DFT results

| Crystal | Space group | System | Functional | Result |
|---|---|---|---|---|
| Al₉Fe₄ | P4/mmm, No. 123 | - | DFT-r2SCAN | K0 101 GPa |
| Bi₅Sn₃Tb | P2/m, No. 10 | ISPIN = 1 | r2SCAN+rVV10 | E_f -0.21 eV atom⁻¹ |